{"compound": "unsaturated Si bond (backing atoms Ge, Ge, O) in the vicinity of the boundary between HfO2/SiO2 and Si0.75Ge0.25(001) constrained to the Si in-plane lattice parameter", "system": "0.4 Å into the Si0.75Ge0.25 from interface 4, the lower (001) face of Si0.75Ge0.25 against SiO2, total charge 0, reaction: among the atoms of Si• + H2S, a step that breaks Hf-S and forms Si-S and Hf-H", "method": "LC-ωPBE + transition-state theory with a kT/h prefactor", "remark": "one path at one site in one model; a more direct path may be much lower; not checked against measurements", "common logarithm of the forward rate coefficient in s⁻¹, with zero-point correction, at 125 °C": 2.2, "common logarithm of the forward rate coefficient in s⁻¹, with zero-point correction, at 400 °C": 6.8, "log10(k_reverse [s⁻¹]) at 125 °C, incl. ZPE": 8.3, "log10(k_reverse [s⁻¹]) at 400 °C, incl. ZPE": 10.4}
{"compound": "the aqueous cleavage of the Ga-As bond of Ga(OH)2(H2O)-AsH2 (a cluster model of GaAs) by acetic acid", "system": "3 further explicit waters, etchant at 1 mol/L, a path on which the metal first binds the new group", "method": "LC-ωPBE-D3(BJ)/SMD//B3LYP-D4", "remark": "this method missed its lab check; includes the metal's uptake of water; the metal may hold too few waters", "Gibbs energy change ΔG for forming the prereaction complex from the separated reactants at 25 °C [kJ mol⁻¹]": -8.7, "Gibbs energy of the first transition state relative to the separated reactants (3 H transfers, 25 °C) [kJ/mol]": 72.0, "Gibbs energy of the first intermediate relative to the separated reactants (with the bond whole and no new group other than water on the metal, 25 °C) [kJ/mol]": 13.5, "ΔG(TS2, Ga–O formation + H transfer) vs. separated reactants at 25 °C [kJ mol⁻¹]": 10.6, "G(INT2) − G(separated reactants) at 25 °C (bond intact, new non-aqua ligand on the metal) [kJ mol⁻¹]": 5.0, "ΔG of the product complex vs. separated reactants (25 °C) [kJ mol⁻¹]": -7.6}